First-principles data

transition-state theory on rev-vdW-DF2//r2SCAN+rVV10 run on amorphous SiO2 with 4.1 OH/nm², reaction WCl5 → WCl4* + Cl*, 1.45 nm² slab cell, gas phase at 10 Pa (remark: this method missed its lab check on sticking probabilities; one patch of a glass that a learned potential made; the slab has a lower form; with estimated vibrations) finished: base-10 logarithm of the unimolecular rate constant from the adsorbed state in s⁻¹ at 250 °C = -14.6